We ran LDA on ZrTiNbN3 (Imm2) (-0.75% uniaxial strain along [100]) and found that its density of states within about 0.2 eV of the Fermi energy is 0.406 states/eV per atom.
We ran LAK on rhombohedral Sb (R-3m) (at 6 GPa) (remark: doubtful: the k-mesh, or the interpolation on it, may be too coarse) and found that its density of states within about 0.2 eV of the Fermi energy is 0.143 states/eV per atom, its intraband plasma frequency ωp (isotropic average) is 3.868 eV, its ab-plane unscreened plasma frequency is 4.304 eV, its free-carrier plasma energy in the c direction is 2.797 eV, its directionally averaged resistivity–mean free path product is 35.29 10⁻¹⁶ Ω m² and its ρλ figure of merit for basal-plane transport is 29.33 10⁻¹⁶ Ω m².
When NiAs-type NbS is calculated with SCAN, the density of states within about 0.2 eV of the Fermi energy is 0.651 states/eV per atom and the avg. Fermi velocity vF is 5.348 10⁵ m/s.
We ran PBE on cubic Li2AuGe (F-43m) (at 3 GPa) and found that its density of states within about 0.2 eV of the Fermi energy is 0.255 states/eV per atom, its avg. Fermi velocity vF is 9.863 10⁵ m/s, its intraband plasma frequency ωp (isotropic average) is 6.769 eV and its directionally averaged resistivity–mean free path product is 10.96 10⁻¹⁶ Ω m².
We ran r²SCAN+rVV10 on MAX-phase V2GaN (+1% uniaxial strain along [0001]) and found that its density of states within about 0.2 eV of the Fermi energy is 0.748 states/eV per atom.
When hexagonal SnSi2 (P6/mmm) is calculated with revPBE, the density of states within about 0.2 eV of the Fermi energy is 0.514 states/eV per atom and the avg. Fermi velocity vF is 12.07 10⁵ m/s.
We ran PBE on cubic ordered Al0.25Ga0.75Bi (P-43m) (remark: doubtful) and found that its density of states within about 0.2 eV of the Fermi energy is 0.065 states/eV per atom.
When tetragonal Al (I4_1/amd) is calculated with PBE, the density of states within about 0.2 eV of the Fermi energy is 0.491 states/eV per atom and the avg. Fermi velocity vF is 13.80 10⁵ m/s.